Computed values

According to optB88-vdW, the (1 0 0) facet of orthorhombic ordered In0.5Al0.5N (Pna21) (film thickness 8.6 Å) has a valence band maximum below the vacuum level of 5.57 eV.

At the rVV10 level, a sheet of HfSnPtSe6 (Cm) (1 layer) shows a valence band maximum below the vacuum level of 5.73 eV.